DFT results

monoclinic Lu2WO6(100) with a tetragonal SmSF(001) overlayer | r2SCAN+rVV10 with HSE06 band edges (remark: 4f levels left out) | valence band step from Lu2WO6 to SmSF 1.56 eV | conduction band step from Lu2WO6 to SmSF -1.15 eV
hexagonal Co(0001)/rhombohedral Bi2Te3(0001) interface | r2SCAN+rVV10 | shortest interatomic distance across the interface 2.65 Å | interface dipole potential 0.632 eV
cubic HfO2(110) with a cubic NaI(110) overlayer, coincidence cell 2 | r2SCAN+rVV10 with HSE06 band edges | valence band step from HfO2 to NaI 1.29 eV | conduction band step from HfO2 to NaI 0.325 eV
bilayer with AlOCl on top of MoSi2N4 | r2SCAN+rVV10 with HSE06 band edges (remark: this method failed a lab check: barrier for holes) | valence band step from AlOCl to MoSi2N4 2.97 eV